Computed values

According to r²SCAN, a Zn-on-Ga substitution (next to 3 P and 1 Sb) in Ga₂Al₂P₃Sb in Pm (1 in 8) has an a of 5.691 Å, a b-axis length of 3.914 Å, a c-axis length of 7.976 Å, a ⟨d⟩ from the doped site to its 4 NNs of 2.424 Å and a ΔV/V (per-atom volumes) of -0.387 %. At the r²SCAN level, a Zn-on-Al substitution in Zr₃In₂Al in P4/mmm (1 in 4) shows an a of 3.103 Å, a c-axis length of 13.07 Å, a ⟨d⟩ from the doped site to its 12 NNs of 3.005 Å and a ΔV/V (per-atom volumes) of -0.303 %. According to r²SCAN, a Sb-on-Si substitution in Ba₃SiO₅ in P-43m (1 in 4) has an a of 5.556 Å, a ⟨d⟩ from the doped site to its 4 NNs of 1.973 Å and a ΔV/V (per-atom volumes) of 3.745 %. According to r²SCAN, a Ti-on-Al substitution in sodalite-type Ca₄Al₆O₁₃ (1 in 12) has an a of 8.824 Å, a ⟨d⟩ from the doped site to its 4 NNs of 1.918 Å and a ΔV/V (per-atom volumes) of 0.510 %. At the r²SCAN level, Pb₂TaRuO₆ in R-3 shows an a of 5.678 Å and a c-axis length of 13.76 Å. At the r2SCAN+D3(BJ) level, TaSn₃SSe₇ in Pm shows an a of 6.166 Å, a b-axis length of 3.714 Å, a c-axis length of 13.38 Å and a ∠(a, c) of the conventional cell of 90.47 deg. According to r²SCAN, MoN in P3m1 has an a of 2.863 Å and a c-axis length of 2.838 Å. According to r²SCAN, a Zr-on-Sc substitution (next to 1 C, 1 N and 4 O) in Sc₄CNO₂ in I4/mmm (1 in 16) has an a of 4.528 Å, a c-axis length of 8.985 Å, a ⟨d⟩ from the doped site to its 6 NNs of 2.280 Å and a ΔV/V (per-atom volumes) of 0.436 %. According to r²SCAN, a Nb-on-Pd substitution (next to 9 Pd and 5 Ti) in Ti₃Pd₅ in P4/mmm (1 in 20) has an a of 3.253 Å, a c-axis length of 11.70 Å, a ⟨d⟩ from the doped site to its 14 NNs of 2.912 Å and a ΔV/V (per-atom volumes) of 0.776 %. According to r²SCAN, a N-on-S substitution (5-fold site) in Mn₂SnS₄ in Cmmm (1 in 16) has an a of 7.233 Å, a b-axis length of 10.34 Å, a c-axis length of 3.643 Å, a ⟨d⟩ from the doped site to its 5 NNs of 2.153 Å and a ΔV/V (per-atom volumes) of -3.220 %. At the r²SCAN level, LaYGeSe in R3m shows an a of 4.266 Å and a c-axis length of 21.01 Å. At the r²SCAN level, HfTi₂RuO₈ in Pmmm (remark: not the ground state) shows an a of 3.069 Å, a b-axis length of 6.561 Å and a c-axis length of 6.592 Å. At the r²SCAN level, a Sb-on-Mg substitution in Mg₂CdZn₂Te₅ in I-4m2 (1 in 6) shows an a of 4.462 Å, a c-axis length of 32.74 Å and a ΔV/V (per-atom volumes) of 2.133 %. According to r²SCAN, SrRhPF in P4/nmm has an a of 4.044 Å and a c-axis length of 8.581 Å. At the r2SCAN+D3(BJ) level, Ta₂WVS₈ in P3m1 shows an a of 3.251 Å and a c-axis length of 24.45 Å. At the r²SCAN level, an Au-on-Ag substitution in Ba₄MgAg₂ in P6₃/mmc (1 in 12) shows an a of 6.021 Å, a c-axis length of 17.85 Å, a ⟨d⟩ from the doped site to its 11 NNs of 3.699 Å and a ΔV/V (per-atom volumes) of -0.436 %. According to r²SCAN, MnCr₂TiSe₆ in R3 has an a of 6.399 Å and a c-axis length of 17.49 Å. At the r²SCAN level, AlBAs₂ in R3m shows an a of 3.695 Å and a c-axis length of 36.97 Å. At the r²SCAN level, AuSO₄ in I-4 shows an a of 6.007 Å, a c-axis length of 4.415 Å, a ρ of 6.108 g/cc, a mean nearest-neighbour (NN) spacing of 1.597 Å and an average distance from S to its 4 nearest neighbors of 1.483 Å. At the r²SCAN level, a 2D slab of LaOAt shows an a of 4.190 Å and a thickness excluding van der Waals radii of 6.390 Å. In experiments on Bi2CuO4 (P4/ncc), a = 8.51, c = 5.814 Å (X-ray diffraction). At the r²SCAN level, Bi₂CuO₄ in P4/ncc (remark: not the ground state) shows an a of 8.497 Å and a c-axis length of 5.848 Å. According to PBEsol, SrCuMnTe₃ in P2₁/m has an a of 8.411 Å, a b-axis length of 4.129 Å and a c-axis length of 9.296 Å. At the r²SCAN level, a Pd-on-Ni substitution in CoNiZn₂ in Fm-3m (1 in 8) shows an a of 5.715 Å, a ⟨d⟩ from the doped site to its 8 NNs of 2.528 Å and a ΔV/V (per-atom volumes) of 1.435 %. At the PBEsol level, a Mn-on-Mg substitution in MgSc₃S in Pm-3m (1 in 8) shows an a of 4.807 Å, a ⟨d⟩ from the doped site to its 12 NNs of 3.274 Å and a ΔV/V (per-atom volumes) of -1.222 %.